- monoclinic Na3Pu2SbTe6 [C2/m, #12]: HSE06 calculated Eg 1.9 eV
- monoclinic Cs3RbAu2P2 [Pm, #6]: HSE06 calculated Eg 1.3 eV